Computed values

Q: What does optPBE-vdW give for V substituting for Mn in MnPd5S (space group P4/mmm) (1 in 4)?
A: The N(E) within ~0.4 eV of E_F is 0.574 states/eV per atom, the degree of spin polarisation around E_F is 25.38 %, the total magnetization of the cell is 15.71 μ_B and the largest local spin magnetic moment μ_spin is 4.064 μ_B.

Task: estimate the HSE result for a (100)-cut slab of VLaO3 (around 8 Å in thickness) (remark: not the ground state; doubtful).
Answer: calculated band gap E_g 2.0 eV

Task: estimate the HSE result for a (100)-oriented MgCs2I4 surface (space group I4/mmm, No. 139) (d_slab = 5.8 Å).
Answer: valence band maximum below the vacuum level 5.9 eV

Q: What does GGA-PBEsol give for Al substituting for Ge (site 2 of 5) in Sn6Ge5Si (space group P3m1) (1 in 15)?
A: The substitution energy is -0.3 eV.

Task: estimate the r²SCAN-L result for a neutral Si_{W} center in WTiSi (space group Pnma, No. 62) (calculated in a cell of 24 atoms).
Answer: N(E) within ~0.4 eV of E_F 0.477 states/eV per atom

Q: What does r²SCAN give for a neutral V_{Al} center (11-fold site) in Al4Cu9 (space group P-43m, No. 215) (Al-rich case, periodic cell with 52 atoms) (remark: doubtful)?
A: The energy of formation is 2.3 eV.

Q: What does HSE give for Ba2MgAg2 (space group P4/mbm)?
A: The N(E) within ~0.4 eV of E_F is 0.617 states/eV per atom.

Q: What does vdW-DF2 give for Ta6Nb5 (space group C2/m)?
A: The N(E) within ~0.4 eV of E_F is 1.378 states/eV per atom.

Q: What does HSE06+BSE give for AlRbSe2 (space group C2/c, No. 15)?
A: The spectral reflectance at 589 nm is 14.20 % and the index of refraction n for 589 nm light is 2.210.

Task: estimate the r²SCAN result for Fe4As4SbP3 (space group Cm, No. 8).
Answer: CBM effective mass 1.39 m_e

Task: estimate the r²SCAN result for a (11-20)-oriented Mo4NbTa2Ti surface (space group R-3m, No. 166) (d_slab = 9.0 Å).
Answer: surface energy per unit area 2.6 J m-2

Q: What does DFT-LDA give for NaN3 (space group R-3m)?
A: The calculated band gap E_g is 4.1 eV.

Q: What does HSE give for a neutral Pt_{i} center in Pd3PtSe8 (space group C2/m, No. 12) (calculated in a cell of 36 atoms)?
A: The N(E) within ~0.4 eV of E_F is 0.256 states/eV per atom.

Task: estimate the r²SCAN+D4 result for a neutral V_{Al} center in Al2InBN4 (space group P-42m, No. 111) (64-atom supercell, referenced to the pure elements).
Answer: energy of formation 7.3 eV

Task: estimate the mTASK result for KCsO8BrCl (space group R3m, No. 160) (remark: doubtful).
Answer: CBM effective mass 2.10 m_e

Task: estimate the GGA-PBEsol result for a (100)-cut slab of NiTiBaAs2 (about 12 Å thick, with hafnium in place of the outermost titanium).
Answer: N(E) within ~0.2 eV of E_F 0.388 states/eV per atom, degree of spin polarisation around E_F 19.21 % and largest local spin magnetic moment μ_spin 0.169 μ_B

Task: estimate the HSE result for CuBa2O3 (space group Immm, No. 71) (remark: doubtful: a missing or small moment may come from starting with too little spin, or none).
Answer: N(E) within ~0.4 eV of E_F 0.096 states/eV per atom

Task: estimate the r²SCAN result for a (100)-oriented MgCaSi2P4 surface (space group I-4, No. 82) (d_slab = 12.6 Å) (remark: doubtful: it includes the strain energy of another functional's geometry).
Answer: surface energy per unit area 0.8 J m-2

Task: estimate the HSE result for a (100)-oriented ZnScMg2 surface (space group I4/mmm, No. 139) (d_slab = 6.8 Å) (remark: doubtful: it includes the strain energy of another functional's geometry).
Answer: surface energy per unit area 1.1 J m-2

Q: What does EAM (force field) give for AuPd3Mg4 (space group R-3m, No. 166) (remark: without LO-TO splitting)?
A: The highest-frequency Γ mode without LO–TO splitting is 289 cm-1.

Task: estimate the HSE06+D3 result for GaSeF (space group Pnnm).
Answer: a 5.246 angstrom, unit-cell parameter b 12.02 angstrom, c-axis length 3.795 angstrom, ρ 4.652 g/cm3, average distance from each atom to its closest neighbor 1.993 angstrom and mean spacing of neighbouring layers 6.012 angstrom

Q: What does GGA-PBEsol give for Ni7Co4Fe (space group P-1, No. 2)?
A: The bulk modulus B_0 is 232 GPa.

Q: What does HSE give for a neutral Te vacancy (next to 1 Pt and 2 Sn) in Sn3PtS6Te2 (space group Cm) (24-atom cell)?
A: The calculated maximum gap around the Fermi energy is 0.604 eV and the calculated energy gap between occupied and unoccupied states is 0.604 eV.

Task: estimate the HSE result for a Hf_{Zr} center in MoZr2B6 (space group P6/mmm, No. 191) (1 of 12 replaced) (remark: doubtful: it includes the strain energy of another functional's geometry).
Answer: substitution energy 0.1 eV

Q: What does r²SCAN+SOC give for a (100)-oriented PtY5S4 surface (space group I4/mmm, No. 139) (d_slab = 7.8 Å)?
A: The calculated band gap E_g is 0.0 eV.

Q: What does MS0 give for ZrCu2STe2 (space group C2/m, No. 12)?
A: The CBM effective mass is 0.96 m_e.

Task: estimate the DFT-LDA result for a (100)-oriented Al3As2Sb surface (space group Pmn2_1, No. 31) (d_slab = 12.4 Å).
Answer: calculated lowest direct bandgap 1.061 eV

Task: estimate the r²SCAN result for the (10-10) surface of YbMgSn (space group P-62m) (13.0 Å film).
Answer: average distance from each atom to its closest neighbor 3.002 angstrom, z_max − z_min of the slab's atomic positions 12.01 angstrom and shortest interatomic distance d_min 2.861 angstrom

Q: What does rev-vdW-DF2 give for a neutral Co_{Sb} center (9-fold site) in Co5Nb4Sb5 (space group I-4, No. 82) (calculated in a cell of 28 atoms)?
A: The total magnetization of the cell is 2 μ_B and the largest local spin magnetic moment μ_spin is 1.562 μ_B.

Q: What does SOGGA give for Na2CsF3 (space group Immm, No. 71)?
A: The calculated band gap E_g is 5.5 eV.

Q: What does r²SCAN give for C substituting for N in ScZrN2 (space group R-3m) (1 in 14)?
A: The substitution energy is 2.0 eV.

Task: estimate the MS-PBEl result for a neutral Hf vacancy in HfZrAsP (space group P-3m1) (32-atom cell, from the pure elements) (remark: doubtful: it includes the strain energy of another functional's geometry).
Answer: energy of formation 3.4 eV